Computed values

| compound | space group | system | theory | remark | result |
|---|---|---|---|---|---|
| wurtzite AlN | - | point defect C_Al, net spin 1 μB at charge +2 and 0 μB at charge +1 | HISS | such values missed their lab check | vertical emission energy if radiative (electron capture at charge +2) 4.26 eV; vertical photoionization energy (hole release from charge +2) 2.36 eV |
| (Y, P) co-doped monoclinic Hf0.5Zr0.5O2 (P21/c) with 6.25% Y and 6.25% P on the cation sites | - | stress-free, one quasi-random Hf14Zr14Y2P2O64 cell | HSE | not checked against measurements | shortest edge of the pseudocubic cell 5.167 Å; middle edge of the pseudocubic cell 5.192 Å; longest edge of the pseudocubic cell 5.381 Å |
| fluorinated (-111) surface of monoclinic HfO2 with 18.3 F atoms per nm² | - | reaction Hf(SCH3)* + 3 F* → Hf vacancy + HfF3(SCH3)(g) at a top Hf atom (originally bonded to 6 F; already out on the surface, 6.3 Å from its lattice site), in a rebuilt form of the surface, 1.31 nm² cell | rev-vdW-DF2//r2SCAN+rVV10 | not checked against measurements; the surface has many rebuilt forms, and lower ones may exist; the surface is metastable, as it has a lower form | desorption energy of the etch product 1.88 eV |
| wurtzite GaN | - | Li_Ga–Mn_Ga, charge 0, Cs symmetry, local vibrational mode: the 2nd highest of 7, mostly of atoms other than the defect's Li | HSE06 at r2SCAN's lattice | may lie within the host's longitudinal optical band | harmonic wavenumber 757 cm-1 |
| bare In0.5Ga0.5As(110) | - | etch step *GaCl2 + HCl(g) → *GaCl2-Cl + H (on 1 As), where Cl is shared with Ga (HCl splitting its H-Cl bond; once the site has reacted with 2 HCl), 1.46 nm² cell | r2SCAN+rVV10 | the alloy is an ordered stand-in; the molecule first splits at other atoms; the reference surface relaxed to a lower form; the saddle covers only a later part of the step; the site starts with other ligands than the equation's; charges from the smooth valence density | total Bader charge of the atoms that came from the gas (at the transition state) -0.84 e |
| pristine CuO(111) surface | - | reaction CuCl2(PMe3)* + 2 H* (on O) → Cu vacancy holding 2 H + CuCl2(PMe3)(g) at a top Cu atom (originally bonded to 3 O), 1.39 nm² cell | RPBE//r2SCAN+rVV10 | not checked against measurements; a state may be metastable; another spin state is close in energy; its electronic state is in doubt; r2SCAN+rVV10 distorts this crystal's cell | desorption energy of the etch product 0.57 eV |
| an extra Mg atom in amorphous Ta39Al14N47 | - | relaxed from the largest voids, mean over sites | r²SCAN | a learned potential made the glass | Bader charge of Mg (at rest) 1.69 e; Bader volume of Mg (at rest) 5.0 Å³; magnetic moment of Mg (at rest) 0 μB; distance from Mg to its nearest atom (at rest) 2.05 Å |
| monoclinic HfO2 | P21/c | N on O's site next to Ti on Hf's site, charge 0, spin 1/2, on the O site with 3 Hf at a mean 2.08 Å, about C1 symmetry, nucleus: O with 3 Hf at 2.04 to 2.14 Å, 2.8 Å from the atom with the most spin | r2SCAN on HSE06 geometries | this charge is never the stable one; in a test radical the isotropic part was over 25% off the all-electron value | isotropic ¹⁷O hyperfine coupling a -7.71 MHz; axial ¹⁷O hyperfine coupling b (A∥ = a + 2b) -4.73 MHz |